First-principles data

a free-standing (111) film of 5 cation layers cut from non-polar orthorhombic (Pbcn) HfO2, indexed on a 4.9 × 5.7 × 5.2 Å cell, with 2 × (O replaced by NH) on each face per 48 Å² cell by PBEsol on r2SCAN+rVV10 geometries (remark: not checked against measurements; the bare film is only metastable; it may have no barrier to the lower form; only metastable) => energy change from the bare film (per O replaced by NH, taking up NH3 and giving off H2O, negative if favorable) 0.972 eV
freestanding Hf₀.₅Zr₀.₅O₂ membrane with (101) faces and 5 cation layers, derived from the tetragonal P42/nmc polymorph, indices based on a 3.6 × 3.6 × 5.2 Å unit cell, alternating Hf/Zr layers, 2 substitution(s) of 2 F for one O per 45 Å² on each side by LDA on r2SCAN+rVV10 geometries (remark: not checked against measurements; the bare film is only metastable) => energy change from the bare film (per O replaced by 2 F, taking up HF and giving off H2O, negative if favorable) -2.204 eV
Pca2_1 ZrO₂ (101) slab in vacuum (8 cation layers), Ps along c, 1 × (F⁻ on the + face, H⁺ on the − face) adsorbed per cell of area 37 Å² by one-shot HSE06 on r2SCAN+rVV10 orbitals and geometries (remark: not checked against measurements; the bare film is only metastable) => energy change from the bare film (per pair of charges put on the faces, taking up HF, negative if favorable) -3.413 eV